DFT results

| Compound | Space group | Functional | Lowest zone-center optical phonon frequency (negative if imaginary) [cm-1] |
|---|---|---|---|
| VNi | P4/mmm | PET-OMat-S (machine-learned potential) | 202.2 |